{"compound": "reaction of ZrH₃Cl with H₂ to form ZrH₄ and HCl in the gas phase", "method": "ωB97X-D3(BJ)", "d(Zr–H) of the new bond in the first product [Å]": 1.85, "Zr–H Mayer bond order in the first product (new bond)": 0.96, "Hirshfeld charge q(Zr) in the first product [e]": 0.73, "distance between the newly bonded H and Cl atoms in the second product [Å]": 1.28, "MBO(H–Cl) for the new bond in the second product": 0.99}